DFT results

B3LYP-D4/C-PCM gives the first intermediate in the aqueous cleavage of the Ge-Ge bond of Ge(SiH3)2(OH)-GeH3 (a cluster model of SiGe) by HF2⁻ (3 further explicit waters, etchant at 1 mol/L, direct path with no adduct; at this point: with the bond broken and a new group on the center) a Ge-Ge distance (bond to the leaving group) of 3.888 Å, a Ge-F distance (new bond) of 1.842 Å and an angle between the new bond and the bond to the leaving group of 174 degrees. B3LYP-D4/C-PCM predicts that the first intermediate in the aqueous cleavage of the Ge-Ge bond of Ge(GeH3)(OH)2-GeH3 (a cluster model of germanium) by NH2O⁻ (3 further explicit waters, etchant at 1 mol/L, associative path; at this point: adduct) has a Ge-Ge distance (bond to the leaving group) of 2.445 Å.